Calculated properties

At the HSE06 level, O vacancy with 2 added F atoms near the amorphous Al2O3/amorphous In3GaZn2O8 interface (a-In3GaZn2O8 side of interface 1, d = 0.4 Å) (remark: one site in one model; shallow levels aren't counted) shows an only stable charge state within the gap of amorphous In3GaZn2O8 of 0.00 e.
According to r2SCAN, interstitial H near the interface of amorphous HfO2 on amorphous In3GaZn2O8 (2.9 Å into the amorphous HfO2 from interface 2, bonded to 1 O at charge +1, bonded to 2 Hf + 1 Zn at charge -1) (remark: one site in one model; shallow levels aren't counted) has an only stable charge state within the gap of amorphous In3GaZn2O8 of 1 e.